[B2GP-PLYP-D3(BJ)//ωB97X-D3(BJ)] gaseous Cr(CO)4(OH2), name: aquatetracarbonylchromium (remark: not checked against measurements; the double hybrid and the other functionals disagree; a ground state's spin is unsure; spin-contaminated; this method's vertical and adiabatic electronic energies are in an impossible order, so at least one is poor): adiabatic ionization energy (AIE) = 8.43 eV